First-principles data

We ran DFT-r2SCAN on Ba$_{2}$SrPbO (P4/mmm) and found that its maximum zone-centre phonon frequency ω$_{max}$ of the modelled cell is 211.6 1/cm. We ran GFN1-xTB (tight binding) on ordered Al$_{0.75}$Ga$_{0.25}$P (P-43m) and found that its maximum zone-centre phonon frequency ω$_{max}$ of the modelled cell is 368.9 1/cm and its mixing energy relative to AlP and GaP in the F-43m structure is -35.34 meV atom⁻¹. We ran DFT-PBE on KBa2AsBr2 (Amm2) and found that its maximum zone-centre phonon frequency ω$_{max}$ of the modelled cell is 162.5 1/cm. We ran DFT-PBEsol on Sn$_{3}$PbSe$_{4}$ (Pm-3m) and found that its maximum zone-centre phonon frequency ω$_{max}$ of the modelled cell is 110.5 1/cm and its mixing energy relative to PbSe and SnSe in the Fm-3m structure is 5.523 meV atom⁻¹. We ran DFT-PBE on zinc-blende ZnS (F-43m) and found that its maximum zone-centre phonon frequency ω$_{max}$ of the modelled cell is 312.1 1/cm. When ScGaBi$_{2}$O$_{6}$ (R3) is calculated with WC, the maximum zone-centre phonon frequency ω$_{max}$ of the modelled cell is 663.0 1/cm. When ordered ZrSn$_{0.5}$Ge$_{0.5}$SiN$_{4}$ (Pm) is calculated with PET-OMat-S (machine-learned potential), the maximum zone-centre phonon frequency ω$_{max}$ of the modelled cell is 956.9 1/cm. When Ca$_{2}$PbTiO$_{6}$ (I4/m) is calculated with MACE-MPA-0 (machine-learned potential), the maximum zone-centre phonon frequency ω$_{max}$ of the modelled cell is 727.4 1/cm. We ran rigid-ion Morse (force field) on SrTiO3 (R3m) (remark: doubtful: this method may have relaxed the cell to another structure than the given one) and found that its maximum zone-centre phonon frequency ω$_{max}$ of the modelled cell is 858.3 1/cm. When N-phase NaNbO$_{3}$ is calculated with DFT-r2SCAN, the maximum zone-centre phonon frequency ω$_{max}$ of the modelled cell is 916.2 1/cm. When Hf$_{3}$SiO$_{8}$ (Immm) is calculated with DFT-PBEsol, the maximum zone-centre phonon frequency ω$_{max}$ of the modelled cell is 830.8 1/cm and the mixing energy relative to HfO$_{2}$ and SiO$_{2}$ in the P42/mnm structure is 103.3 meV atom⁻¹. We ran PET-OMAD-S+D3(BJ) (machine-learned potential) on AlGaAs2 (P3m1) and found that its maximum zone-centre phonon frequency ω$_{max}$ of the modelled cell is 361.7 1/cm.